crystal & space group & functional & result \\
\hline
Cd4Se3O & Cm & r2SCAN & mean nearest-neighbour (NN) distance of selenium for a coordination number of 4 2.646 Å; mean nearest-neighbour (NN) distance of oxygen for a coordination number of 4 2.291 Å \\
monoclinic Li2Tl2SSe3 & C2, no. 5 & HSE06 & mean nearest-neighbour (NN) distance of selenium for a coordination number of 4 2.607 Å \\
monoclinic NaMg2InSe3S & Cm, no. 8 & HSE06 & mean nearest-neighbour (NN) distance of selenium for a coordination number of 4 2.646 Å; mean nearest-neighbour (NN) distance of sulfur for a coordination number of 4 2.534 Å \\
monoclinic Cu2CdSnSe3S & Cm, no. 8 & r2SCAN & mean nearest-neighbour (NN) distance of selenium for a coordination number of 4 2.525 Å; mean nearest-neighbour (NN) distance of sulfur for a coordination number of 4 2.396 Å \\
monoclinic ordered CrTe1.5Se0.5 & P21, no. 4 & r2SCAN & mean nearest-neighbour (NN) distance of selenium for a coordination number of 4 2.735 Å; mean nearest-neighbour (NN) distance of tellurium for a coordination number of 4 2.817 Å \\
monoclinic Cu2Ga2Se3S & C2, no. 5 & r2SCAN & mean nearest-neighbour (NN) distance of selenium for a coordination number of 4 2.422 Å; mean nearest-neighbour (NN) distance of sulfur for a coordination number of 4 2.295 Å \\
monoclinic Cd3Zn3SeOTe4 & Cm, no. 8 & r2SCAN & mean nearest-neighbour (NN) distance of selenium for a coordination number of 4 2.651 Å; mean nearest-neighbour (NN) distance of oxygen for a coordination number of 4 2.247 Å \\
monoclinic Mg2Cd3Se2S3 & Cm, no. 8 & PBEsol & mean nearest-neighbour (NN) distance of selenium for a coordination number of 4 2.598 Å; mean nearest-neighbour (NN) distance of sulfur for a coordination number of 4 2.499 Å \\
triclinic Cu2ZnGeTe3Se & P1, no. 1 & r2SCAN & mean nearest-neighbour (NN) distance of selenium for a coordination number of 4 2.442 Å \\
monoclinic AuAlSe2 & C2/c, no. 15 & r2SCAN & mean nearest-neighbour (NN) distance of selenium for a coordination number of 4 2.529 Å \\
monoclinic CdZn2SeS2 & Cc, no. 9 & HSE06 & mean nearest-neighbour (NN) distance of selenium for a coordination number of 4 2.509 Å; mean nearest-neighbour (NN) distance of sulfur for a coordination number of 4 2.430 Å \\
orthorhombic Y4Se3SCl4 & Fmm2, no. 42 & HSE06+D3 & mean nearest-neighbour (NN) distance of selenium for a coordination number of 4 2.835 Å \\
orthorhombic ordered CdSe0.5S0.5 & Cmmm, no. 65 & r2SCAN & mean nearest-neighbour (NN) distance of selenium for a coordination number of 4 2.655 Å \\
orthorhombic PbCd4Te4Se & Imm2, no. 44 & r2SCAN & mean nearest-neighbour (NN) distance of selenium for a coordination number of 4 2.802 Å \\